Simulation summary

Task: estimate the r2SCAN+rVV10 result for an SnS-type monolayer of SnSiS2 (Si and S above, Sn and S below) (in a form that is relaxed from a start with the two planes slid opposite ways, and the metals close together between the chalcogens, on the polar form's lattice) (remark: not checked against measurements; the gap closes away from the polar form, so it's sensitive to the k-mesh).
Answer: energy relative to the polar form -221.84 meV per 4-atom cell

Q: What does HSE06 on r2SCAN+rVV10 geometries give for a SiGeSeTe monolayer of the SnS structure type whose top side carries Si and Te and whose bottom side carries Ge and Se (undistorted form, cell fixed to the polar phase) (remark: not checked against measurements)?
A: The energy relative to the polar form is 247.23 meV per 4-atom cell.

Q: What does r2SCAN+rVV10 give for an SnS-type monolayer of Sn₂SeTe (Sn and Se above, Sn and Te below) (second-lowest form kept from a search in a 2×2 cell, on the polar form's lattice, space group Cm) (remark: not checked against measurements; only roughly relaxed, and may have returned to the polar or another known form)?
A: The energy relative to the polar form is 31.00 meV per 4-atom cell, the magnitude of the electrostatic potential step across it is 0.01 V and the thickness between its outer atomic planes is 2.89 Å.